Calculations on CdIrAsO6 (P-31c) with r2SCAN yield a mean Bader basin volume (Cd) of 14.4 Å³, a mean Bader basin volume (Ir) of 11.6 Å³, a mean Bader basin volume (As) of 6.1 Å³ and a mean Bader basin volume (O) of 12.2 Å³.
Calculations on CaPbI4 (C2/m) with r²SCAN+rVV10 yield a mean Bader basin volume (Ca) of 14.7 Å³, a mean Bader basin volume (Pb) of 26.6 Å³ and a mean Bader basin volume (I) of 51.3 Å³.
With r2SCAN, we obtain for Au4Sn (C2/m) a mean Bader basin volume (Au) of 19.1 Å³ and a mean Bader basin volume (Sn) of 17.1 Å³.
With r2SCAN, we obtain for La3Pd2Sn4 (C2/m) a mean Bader basin volume (La) of 24.3 Å³, a mean Bader basin volume (Pd) of 22.9 Å³ and a mean Bader basin volume (Sn) of 30.3 Å³.
With r2SCAN, we obtain for Fe2PtGa (P4/mmm) a mean Bader basin volume (Fe) of 11.2 Å³, a mean Bader basin volume (Pt) of 19.4 Å³ and a mean Bader basin volume (Ga) of 11.9 Å³.
With r2SCAN, we obtain for Ba9Ge3N2 (P-3m1) a mean Bader basin volume (Ba) of 31.1 Å³, a mean Bader basin volume (Ge) of 54.1 Å³ and a mean Bader basin volume (N) of 17.1 Å³.
Calculations on Hg3O2Cl2 (P21/c) with r2SCAN yield a mean Bader basin volume (Hg) of 20.5 Å³, a mean Bader basin volume (O) of 12.3 Å³ and a mean Bader basin volume (Cl) of 26.4 Å³.
Calculations on CrTe2 (Cmce) with r²SCAN+rVV10 yield a mean Bader basin volume (Cr) of 11.9 Å³ and a mean Bader basin volume (Te) of 33.9 Å³.
Calculations on Na2CoGaO4 (R-3m) with r²SCAN+U yield a mean Bader basin volume (Na) of 7.3 Å³, a mean Bader basin volume (Co) of 7.7 Å³, a mean Bader basin volume (Ga) of 7.0 Å³ and a mean Bader basin volume (O) of 12.1 Å³.
Calculations on Hf2TiNi2Pd2As4 (Pm) with r2SCAN yield a mean Bader basin volume (Hf) of 13.4 Å³, a mean Bader basin volume (Ti) of 10.4 Å³, a mean Bader basin volume (Ni) of 12.8 Å³, a mean Bader basin volume (Pd) of 18.4 Å³ and a mean Bader basin volume (As) of 20.4 Å³.
Calculations on MgTi3N4 (Cmmm) with r2SCAN yield a mean Bader basin volume (Mg) of 4.3 Å³, a mean Bader basin volume (Ti) of 7.6 Å³ and a mean Bader basin volume (N) of 12.3 Å³.
Calculations on RhIrPt (P3m1) with r2SCAN yield a mean Bader basin volume (Rh) of 13.4 Å³, a mean Bader basin volume (Ir) of 14.6 Å³ and a mean Bader basin volume (Pt) of 15.2 Å³.
Calculations on Ti5Sb3P (P63/mcm) with r2SCAN yield a mean Bader basin volume (Ti) of 11.4 Å³, a mean Bader basin volume (Sb) of 27.5 Å³ and a mean Bader basin volume (P) of 19.0 Å³.
With r²SCAN+rVV10, we obtain for C26H37ClO6SSi (P1) a mean Bader basin volume (H) of 6.9 Å³, a mean Bader basin volume (Si) of 4.2 Å³, a mean Bader basin volume (C) of 9.3 Å³, a mean Bader basin volume (O) of 17.1 Å³, a mean Bader basin volume (S) of 6.8 Å³ and a mean Bader basin volume (Cl) of 29.0 Å³.
Calculations on Cs2NaLi2I5 (C2/m) with r²SCAN+rVV10 yield a mean Bader basin volume (Cs) of 40.0 Å³, a mean Bader basin volume (Na) of 10.4 Å³, a mean Bader basin volume (Li) of 4.1 Å³ and a mean Bader basin volume (I) of 58.0 Å³.
With r2SCAN, we obtain for BaCa10Mg2 (Fmmm) a mean Bader basin volume (Ba) of 41.8 Å³, a mean Bader basin volume (Ca) of 33.7 Å³ and a mean Bader basin volume (Mg) of 66.2 Å³.
With r2SCAN, we obtain for Cs3CaHg2F9 (P-3m1) a mean Bader basin volume (Cs) of 33.2 Å³, a mean Bader basin volume (Ca) of 11.4 Å³, a mean Bader basin volume (Hg) of 17.6 Å³ and a mean Bader basin volume (F) of 15.4 Å³.
With r²SCAN+rVV10, we obtain for PdIr3Se8 (C2/m) a mean Bader basin volume (Pd) of 15.8 Å³, a mean Bader basin volume (Ir) of 17.3 Å³ and a mean Bader basin volume (Se) of 21.4 Å³.
With r²SCAN+rVV10, we obtain for C14H18Br2N2Pd (P-1) a mean Bader basin volume (N) of 11.4 Å³, a mean Bader basin volume (H) of 6.4 Å³, a mean Bader basin volume (Pd) of 16.8 Å³, a mean Bader basin volume (C) of 9.6 Å³ and a mean Bader basin volume (Br) of 39.0 Å³.
Calculations on CIF3 (Cmce) with r²SCAN+rVV10 yield a mean Bader basin volume (C) of 3.9 Å³, a mean Bader basin volume (I) of 44.7 Å³ and a mean Bader basin volume (F) of 15.1 Å³.
Calculations on Li2NpCl6 (P4_2/mnm) with r²SCAN+U yield a mean Bader basin volume (Li) of 3.8 Å³, a mean Bader basin volume (Np) of 18.4 Å³ and a mean Bader basin volume (Cl) of 32.1 Å³.
With r2SCAN, we obtain for CaSiAs2 (C2/c) a mean Bader basin volume (Ca) of 14.9 Å³, a mean Bader basin volume (Si) of 13.1 Å³ and a mean Bader basin volume (As) of 33.5 Å³.
With r2SCAN, we obtain for CaAg4Ga (F-43m) a mean Bader basin volume (Ca) of 14.1 Å³, a mean Bader basin volume (Ag) of 20.4 Å³ and a mean Bader basin volume (Ga) of 23.7 Å³.
With r2SCAN, we obtain for Ca2ZnRhO5 (Cmc2_1) a mean Bader basin volume (Ca) of 11.2 Å³, a mean Bader basin volume (Zn) of 9.5 Å³, a mean Bader basin volume (Rh) of 11.3 Å³ and a mean Bader basin volume (O) of 12.1 Å³.